First-principles data

r2SCAN gives Ag3Al4 in R3m an electrons per atom (filled shells, Ag 4d) of 9.8, a band centre from the Fermi level (filled shells, Ag 4d) of -5.52 eV, an electrons per atom (filled shells, Al 3p) of 2.2 and a band centre from the Fermi level (filled shells, Al 3p) of -4.31 eV. r2SCAN gives Ba3Mo2O6N2 in R-3m an electrons per atom (filled shells, N 2p) of 4.0 and a band centre from the valence band top (filled shells, N 2p) of -1.04 eV. r2SCAN predicts that Cu2ZnSiSeS3 in Cm has an electrons per atom (filled shells, Cu 3d) of 9.8, a band centre from the valence band top (filled shells, Cu 3d) of -1.87 eV, an electrons per atom (filled shells, Zn 3d) of 10, a band centre from the valence band top (filled shells, Zn 3d) of -7.52 eV, an electrons per atom (filled shells, Si 3p) of 2.2 and an electrons per atom (filled shells, Se 4p) of 4.8. r2SCAN+rVV10 gives Ba2OBrF in P3m1 an electrons per atom (filled shells, Ba 5p) of 6.0, a band centre from the valence band top (filled shells, Ba 5p) of -10.99 eV, an electrons per atom (filled shells, O 2p) of 5.5, a band centre from the valence band top (filled shells, O 2p) of -0.35 eV, an electrons per atom (filled shells, Br 4p) of 5.8 and a band centre from the valence band top (filled shells, Br 4p) of -2.49 eV.